DFT results

Compound	Case	Method	Remark	Result
alpha-Al$_2$O$_3$	calcium-carbon pair (CaAl–CAl), charge 0, C1 symmetry, local vibrational mode: the 3rd highest of 3, mostly of atoms other than the defect's C	RPBE at r2SCAN's lattice	its lab check passed, but had no case like this	ω$_{harm}$ 1053 1/cm
dimerized Si(100) slab (2×1 reconstruction, one terminal H per dimer atom)	band of the Si-H stretch of SiH bonded to three Si (2 modes per cell) at the reacting site before the step Si-H* + HfCp(NMe2)3 → Si-Hf(C5H5)(NMe2)2* + HNMe2, 1.2 nm² per periodic cell	GGA-PBEsol	-	intensity-weighted average harmonic wavenumber 2095 1/cm